Simulation summary

a single Co adatom at a close-packed step of Rh(100) by DFT-PBEsol (remark: the same calculation in r2SCAN+rVV10 missed its lab check on barriers) -> migration barrier on the upper terrace, by hopping 0.925 eV, migration barrier along the step bottom, by hopping 0.779 eV, step-down diffusion barrier via the hopping mechanism, relative to the upper-edge site 1.255 eV, saddle-point energy for hopping down the step relative to the terrace-diffusion saddle point 0.445 eV, energy barrier for an adatom at the upper step edge to descend by exchange with a step-edge atom 0.995 eV, Schwoebel barrier for exchange at the step edge (descent saddle less terrace saddle) 0.185 eV
one adsorbed zinc atom at a step with a triangular microfacet (B type) on the (111) surface of silver by r2SCAN+rVV10 (remark: this method missed its lab check on barriers) -> migration barrier on the upper terrace, by hopping 0.068 eV, migration barrier along the step bottom, by hopping 0.246 eV, saddle-point energy for hopping down the step relative to the terrace-diffusion saddle point 0.139 eV, energy barrier for an adatom at the upper step edge to descend by exchange with a step-edge atom 0.095 eV, Schwoebel barrier for exchange at the step edge (descent saddle less terrace saddle) 0.043 eV